DFT results

With DFT (r2SCAN), we obtain for the (11-2) surface of Fe6Ge5 (space group C2/m) a specific surface energy of 1.3 J/m².